Computed values

Within DFT-HSE06, wurtzite-type GaN with dysprosium substituted on 4.17% of the cation sites (fully relaxed, single Ga₄₆Dy₂N₄₈ SQS, single domain) (remark: not checked against measurements) is found to have an elastic constant C11 of 345 GPa, an elastic constant C12 of 132 GPa, an elastic constant C13 of 103 GPa, an elastic constant C33 of 367 GPa and an elastic constant C44 of 94 GPa.

polar orthorhombic (Pca21) HfO2 with Sc on 12.5% of the cation sites and compensating vacancies on 3.12% of the O sites (stress-free, one quasi-random Hf28Sc4O62 cell, single domain, axis 1 the long one and 3 along the polarization as counted from fluorite) was studied in DFT-r2SCAN (remark: not checked against measurements), where its elastic constant C11 equals 365 GPa, its elastic constant C22 equals 396 GPa, its elastic constant C33 equals 396 GPa, its elastic constant C23 equals 129 GPa, its elastic constant C13 equals 108 GPa and its elastic constant C12 equals 141 GPa.

polar orthorhombic Hf₀.₅Zr₀.₅O₂ (space group 29) with cation-site Zn at 3.12% and compensating O vacancies on 1.56% of the O sublattice (Zr₁₆Hf₁₅ZnO₆₃ SQS (one configuration), (001) film, in-plane strain -2% biaxial, single domain, long axis labelled 1, polarization axis labelled 3 with its sense taken from the fluorite parent) was studied in r²SCAN+rVV10 (remark: not checked against measurements), where its elastic constant C11 equals 437 GPa, its elastic constant C22 equals 391 GPa, its elastic constant C33 equals 415 GPa, its elastic constant C23 equals 150 GPa, its elastic constant C13 equals 139 GPa and its elastic constant C12 equals 193 GPa.

Within DFT (LDA), polar orthorhombic (Pca21) ZrO2 ((111) film at +2% biaxial strain, single domain, axis 1 the long one and 3 along the polarization as counted from fluorite) (remark: not checked against measurements) is found to have an elastic constant C11 of 347 GPa, an elastic constant C22 of 380 GPa, an elastic constant C33 of 371 GPa, an elastic constant C23 of 122 GPa, an elastic constant C13 of 104 GPa and an elastic constant C12 of 132 GPa.

polar orthorhombic HfO₂ (space group 29) with cation-site Co at 3.12% and compensating O vacancies on 1.56% of the O sublattice (stress-free, one Hf₃₁CoO₆₃ SQS, monodomain, 1 = long axis, 3 = polarization direction with fluorite as the nonpolar reference) was studied in r²SCAN+rVV10 (remark: not checked against measurements), where its elastic constant C11 equals 392 GPa, its elastic constant C22 equals 401 GPa, its elastic constant C33 equals 400 GPa, its elastic constant C23 equals 131 GPa, its elastic constant C13 equals 118 GPa and its elastic constant C12 equals 150 GPa.

Within DFT-r2SCAN, polar orthorhombic ZrO₂ (space group 29) with cation-site Sr at 3.12% and compensating O vacancies on 1.56% of the O sublattice (Zr₃₁SrO₆₃ SQS (one configuration), (111) film, in-plane strain +1% biaxial, single domain, long axis labelled 1, polarization axis labelled 3 with its sense taken from the fluorite parent) (remark: not checked against measurements) is found to have an elastic constant C11 of 303 GPa, an elastic constant C22 of 356 GPa, an elastic constant C33 of 359 GPa, an elastic constant C23 of 115 GPa, an elastic constant C13 of 88 GPa and an elastic constant C12 of 113 GPa.

Within DFT-r2SCAN, AlN (wurtzite), Zn content 4.17% and V content 2.08% of cation sites (fully relaxed, single Al₄₅Zn₂VN₄₈ SQS, single domain) (remark: not checked against measurements) is found to have an elastic constant C11 of 392 GPa, an elastic constant C12 of 137 GPa, an elastic constant C13 of 107 GPa, an elastic constant C33 of 368 GPa and an elastic constant C44 of 117 GPa.

Within r²SCAN+rVV10, polar orthorhombic ZrO₂ (space group 29) with cation-site Ga at 6.25% and compensating O vacancies on 1.56% of the O sublattice (Zr₃₀Ga₂O₆₃ SQS (one configuration), (001) film, in-plane strain -1% biaxial, single domain, long axis labelled 1, polarization axis labelled 3 with its sense taken from the fluorite parent) (remark: not checked against measurements) is found to have an elastic constant C11 of 360 GPa, an elastic constant C22 of 391 GPa, an elastic constant C33 of 404 GPa, an elastic constant C23 of 140 GPa, an elastic constant C13 of 112 GPa and an elastic constant C12 of 158 GPa.

wurtzite AlN with Er on 50% of the cation sites (stress-free, one quasi-random Al24Er24N48 cell, single domain) was studied in DFT-PBEsol (remark: not checked against measurements), where its elastic constant C11 equals 209 GPa, its elastic constant C12 equals 129 GPa, its elastic constant C13 equals 118 GPa, its elastic constant C33 equals 160 GPa and its elastic constant C44 equals 77 GPa.

Within DFT (LDA), wurtzite-type ZnO with calcium substituted on 8.33% of the cation sites ((0001) monodomain film, in-plane biaxial strain -1%, a single quasi-random Zn₄₄Ca₄O₄₈ configuration) (remark: not checked against measurements) is found to have an elastic constant C11 of 209 GPa, an elastic constant C12 of 137 GPa, an elastic constant C13 of 125 GPa, an elastic constant C33 of 223 GPa and an elastic constant C44 of 34 GPa.

Hf₀.₅Zr₀.₅O₂ in the polar orthorhombic Pca2_1 structure doped with Si at 3.12% of cation sites and containing uncompensated O vacancies at 1.56% of O sites (stress-free, one Zr₁₆Hf₁₅SiO₆₃ SQS, monodomain, 1 = long axis, 3 = polarization direction with fluorite as the nonpolar reference) was studied in DFT-PBEsol (remark: not checked against measurements), where its elastic constant C11 equals 344 GPa, its elastic constant C22 equals 356 GPa, its elastic constant C33 equals 357 GPa, its elastic constant C23 equals 119 GPa, its elastic constant C13 equals 103 GPa and its elastic constant C12 equals 128 GPa.

polar orthorhombic ZrO₂ (space group 29) with cation-site Nd at 6.25% and compensating O vacancies on 1.56% of the O sublattice (Zr₃₀Nd₂O₆₃ SQS (one configuration), (111) film, in-plane strain 0% biaxial, single domain, long axis labelled 1, polarization axis labelled 3 with its sense taken from the fluorite parent) was studied in DFT-PBEsol (remark: not checked against measurements), where its elastic constant C11 equals 338 GPa, its elastic constant C22 equals 352 GPa, its elastic constant C33 equals 347 GPa, its elastic constant C23 equals 120 GPa, its elastic constant C13 equals 109 GPa and its elastic constant C12 equals 137 GPa.